compound  symmetry  system  theory  result
CuNiO2  -  film, in (100) orientation,, roughly 7 angstroms thick, using the ordered phase's crystallographic axes, outermost copper atoms replaced by silver  DFT-PBEsol  calculated band gap E_g 0.00 eV
Hf3ZrS2Se6  No. 6  nanosheet, 1-layer  HISS  VBM depth below vacuum 6.60 eV